Simulation summary

With scattering in proportion to the density of states in r2SCAN, we obtain for β-trilithium nitride (temperature: 300, doping: 21) a Seebeck coefficient α with DOS-proportional scattering at a p-type doping level of 10²¹ cm⁻³ and 300 K of 68 μV/K.